DFT results

WC run on Mn3AlC (#221), nonmagnetic calculation (remark: doubtful: it includes the strain energy of another functional's geometry) finished: energy relative to the FM-initialized state = 151.5 meV per Mn atom
r2SCAN meta-GGA run on manganese gallium nitride (#221), ferromagnetic (111) planes stacked antiferromagnetically (remark: doubtful: it includes the strain energy of another functional's geometry) finished: energy relative to the FM-initialized state = -188.6 meV per Mn atom
GGA-PBEsol run on manganese silicon nitride (#33), nonmagnetic calculation finished: energy relative to the FM-initialized state = 736.5 meV per Mn atom
GGA-PBE run on MnPtAs (#189), nonmagnetic calculation finished: energy relative to the FM-initialized state = 1177 meV per Mn atom
PBE+U run on Na5MnO5 (#15), nonmagnetic calculation finished: energy relative to the FM-initialized state = 1657 meV per Mn atom
r2SCAN meta-GGA run on manganese tungstate (#13), ferromagnetic (001) planes stacked antiferromagnetically (remark: doubtful: it includes the strain energy of another functional's geometry) finished: energy relative to the FM-initialized state = -2.36 meV per Mn atom
r2SCAN meta-GGA run on Na2Mn2PAs (#99), nonmagnetic calculation (remark: doubtful: it includes the strain energy of another functional's geometry) finished: energy relative to the FM-initialized state = 461.0 meV per Mn atom
GGA-PBEsol run on ordered MnSe0.5Te0.5 (#160), nonmagnetic calculation finished: energy relative to the FM-initialized state = 704.1 meV per Mn atom
LDA+U run on Ba2Mn2OSe2F2 (#139), ferromagnetic (101) planes stacked antiferromagnetically (remark: doubtful: it includes the strain energy of another functional's geometry) finished: energy relative to the FM-initialized state = -100.8 meV per Mn atom
RPBE run on ordered MnS0.5Se0.5 (#166), ferromagnetic (0001) planes stacked antiferromagnetically (remark: doubtful: it includes the strain energy of another functional's geometry) finished: energy relative to the FM-initialized state = -159.0 meV per Mn atom
r2SCAN meta-GGA run on LaMnSi (#129), nonmagnetic calculation (remark: doubtful: it includes the strain energy of another functional's geometry) finished: energy relative to the FM-initialized state = 501.2 meV per Mn atom
GGA-PBEsol run on lambda-manganese dioxide, nonmagnetic calculation finished: energy relative to the FM-initialized state = 1014 meV per Mn atom